Computed values

Calculations on Cs2PuCl4F2 (C2/m) with r2SCAN+rVV10 yield an electron effective mass of 47.00 m_e.